First-principles data

Ag4HgGe2S7 (space group Cc), Cu substituting for Ag (site 2 of 4), 1 in 8 by HSE06 → substitution energy E_sub -0.31 eV
Ge2Si5C (space group #38), neutral interstitial H (H_i), 32-atom supercell by HSE06 → mean density of states in a window of roughly ±0.4 eV centred on EF 0.123 states/eV per atom
CdZn6O7 (space group #44), neutral O vacancy (VO) (site 2 of 4), 28-atom supercell, elemental reference states by r2SCAN → E_f 4.20 eV
barium gallate (space group #227) by MS-B86bl → E_f -1.80 eV atom⁻¹
Y2ZrN3 (10-10) surface (space group #164), slab thickness = 5.8 Å by PBEsol → work function φ 3.12 eV
HfTi4N5 (space group #139) by r2SCAN → cell parameter a 3.048 Å, lattice constant c 21.53 Å
ZrPd2Au (100) surface (space group #139), slab thickness = 8.1 Å by r2SCAN → surface energy σ 1.93 J m⁻²
Mg3Y3Au2Ga (space group #189), neutral Y vacancy (VY), 27-atom supercell by HSE06 → mean density of states in a window of roughly ±0.4 eV centred on EF 0.557 states/eV per atom
Fe11Co5 (space group #123), neutral Fe vacancy (VFe) (site 3 of 4), 32-atom supercell by r2SCAN+rVV10 → mean density of states in a window of roughly ±0.4 eV centred on EF 0.393 states/eV per atom, near-EF spin polarization -34.63 %, total magnetic moment per cell 75.62 μ_B, largest local magnetic moment (spin contribution) 3.036 μ_B
zinc selenogallate (space group #111), Bi incorporated on the Se sublattice (BiSe), sublattice concentration 1/16 by DD-RSH-CAM → calculated widest gap in the density of states around EF 1.035 eV, calculated gap between the highest occupied and lowest unoccupied levels 1.035 eV, total magnetic moment per cell 1 μ_B, largest local magnetic moment (spin contribution) 0.289 μ_B; vs measured: undoped ZnGa2Se4 (phase not stated): band gap = 2.2 eV (298 K, approximate)
CaMnCl4 (space group #10), freestanding sheet, 2-layer slab by LDA → largest local magnetic moment (spin contribution) 4.791 μ_B
Mn3Ga4 (10-11) surface (space group #166), slab thickness = 3.5 Å by HSE06 (remark: doubtful: it includes the strain energy of another functional's geometry) → surface energy σ 0.83 J m⁻²
Mg3Au2Zn (space group P4/mmm), Hg substituting for Au, 1 in 16 by r2SCAN → mean density of states in a window of roughly ±0.4 eV centred on EF 0.283 states/eV per atom
MgS2 (space group Pa-3), (001) surface, 6.1 Å film by HSE06 → electron affinity χ 2.75 eV
TiAuZn2 (110) surface (space group #216), slab thickness = 8.8 Å by LDA → calculated energy gap 0.00 eV
FrNa2SbS4 (space group I-42m), (100) surface, 3.7 Å film by PBEsol → valence band maximum below the vacuum level 5.66 eV
Cu2InAlTe4 (100) surface (space group #121), slab thickness = 12.2 Å by HSE06 → valence band maximum below the vacuum level 4.97 eV
La4AgIn (110) surface (space group #123), slab thickness = 5.5 Å by PBEsol → surface energy σ 0.78 J m⁻²
TiNbVIr, film with its surfaces parallel to the (110) planes, ~13 Å thick, outermost Ir replaced by Pt by PBEsol → mean density of states in a window of roughly ±0.2 eV centred on EF 0.859 states/eV per atom
Sc2V2O7 (space group #12) by mTASK → net magnetic moment μ 0.18 μB/atom
Pt2PdGe (space group C2/m) by HSE06 → V/N 15.1 Å³/atom
FePd3 (11-20) surface (space group #166), slab thickness = 5.4 Å by r2SCAN → mean density of states in a window of roughly ±0.2 eV centred on EF 0.887 states/eV per atom, near-EF spin polarization -51.23 %, largest local magnetic moment (spin contribution) 3.431 μ_B
LiScPdGe (space group #216) by PET-OMat-S (machine-learned potential) → E_f -0.76 eV atom⁻¹
wurtzite CdO (space group P63mc), (11-20) surface, 7.2 Å film by HSEsol → calculated direct band gap 1.891 eV; vs measured: bulk CdO (rocksalt, Fm-3m): smallest direct gap = 2.3 eV (optical band gap)
MgSc2Pd4Sn (11-20) surface (space group #166), slab thickness = 9.1 Å by HSE06 (remark: doubtful: it includes the strain energy of another functional's geometry) → surface energy σ 1.22 J m⁻²
CaRh6As4 (space group #187), neutral Rh vacancy (VRh) (4-fold site), 33-atom supercell by HSEsol → mean density of states in a window of roughly ±0.4 eV centred on EF 0.342 states/eV per atom
Y6AlSb2 (space group #189) by PBEsol (remark: without LO-TO splitting) → highest-frequency Γ mode without LO–TO splitting 285 1/cm
In5Bi (10-10) surface (space group #155), slab thickness = 6.6 Å by HSE06 (remark: doubtful: the cells may differ in a second way, such as a distortion that only some of them made, so their differences needn't come from the stated change) → mean density of states in a window of roughly ±0.2 eV centred on EF 0.350 states/eV per atom
CdHg3Se4 (space group Pmn21) by r2SCAN → cell parameter a 8.717 Å, b-axis lattice constant 7.556 Å, lattice constant c 7.148 Å
Pt2Cu (0001) surface (space group #166), slab thickness = 13.2 Å by HSE06 (remark: doubtful: it includes the strain energy of another functional's geometry) → surface energy σ 0.95 J m⁻²
Li5ReN4 (space group #59) by r2SCAN → median photon energy of the optical transitions 6.486 eV
α-Sr2VO4 (space group I4/mmm), (001) surface, 18.9 Å film by PBEsol (remark: doubtful) → surface energy σ 0.69 J m⁻²